First-principles data

[the study of a defect in DD-RSH-CAM (with r2SCAN's lattice and size correction)] Be4Si3BC3N in R3m, interstitial H: defect's donor level by DD-RSH-CAM, below the conduction-band bottom = 1.00 eV, defect's acceptor level by DD-RSH-CAM, above the valence-band top = 0.45 eV, defect's deepest level by DD-RSH-CAM, from the nearer band edge = 0.45 eV
[r²SCAN] AsCo4Ge3 in #31: volume = 13 Å³/atom
[r²SCAN] Fe5Rh4Al in Amm2: volume = 13 Å³/atom
[r²SCAN] B4VW2 in #71, interstitial H atom (H_i) (remark: in a cell of 28 atoms): binding energy of one added H atom = -1.66 eV, volume that one added H atom takes up = 3.4 Å³
[HSE06] BaFeLaO5Zn in #99: net magnetic moment = 0.0 μB/atom
[r2SCAN+rVV10] MoNb2O6 in #136: formation energy = -2.6 eV/atom
[r²SCAN] MnP-type PdSi in Pnma, (011) surface (remark: on (011), nearest to Si): barrier to splitting adsorbed H2S in r2SCAN = 0.07 eV, transition-state energy for splitting H2S in r2SCAN = -0.22 eV
[r2SCAN+rVV10] AlCuHg2Te4 in #31, (110) facet: surface energy = 0.3 J/m2
[r²SCAN] Cu3O8TaTi2 in #12: calculated band gap = 0.9 eV
[r2SCAN+rVV10] Bi4S7Tl in #164: density = 6.79 g/cm³, energy above competing phases = 72 meV/atom, cohesive energy = 3.22 eV/atom, states at Fermi level = 0.51 per eV per atom
[r2SCAN+rVV10] NaSr5Ca2MnMo7O32 in P-4: calculated band gap = 1.4 eV
[r²SCAN] AsI3Mg3 in #164: density = 4.04 g/cm³, energy above competing phases = 15 meV/atom, cohesive energy = 2.73 eV/atom
[r²SCAN] CuNaPRb in #59, neutral Cu vacancy defect (VCu), Cu-rich: formation energy = 1.2 eV
[r²SCAN] vaterite-type BO3Sm in #15: density = 6.01 g/cm³, energy above competing phases = -80 meV/atom
[r²SCAN] orthorhombic GeN2Zn in #33: formation energy = -0.3 eV/atom
[r²SCAN] Ag10BaLa in #47: shear modulus = 22 GPa, Young's modulus = 59 GPa